Simulation summary

With r²SCAN, we obtain for a dilute Ga solute in A15 Mo3Ge (space group Pm-3n) (remark: it replaces Ge) a heat of solution at saturation of -0.01 eV and a change of volume of 0.1 Å³ per solute atom.
With r²SCAN, we obtain for Sn in dilute solid solution in MnCoP (space group Pnma) (remark: it replaces P) a heat of solution at saturation of 1.81 eV and a change of volume of 14.4 Å³ per solute atom.